Simulation summary

formula  symmetry  theory  net magnetic moment μ [μ_B/atom]
monoclinic La₂Cu₂O₅  #9  r2SCAN+U  0.0
monoclinic IrAsS₃  #10  r2SCAN+rVV10  0.0
orthorhombic MoMnGe  #62  PBEsol  0.0
monoclinic Mg₂Si₅N₈  #9  r²SCAN  0.0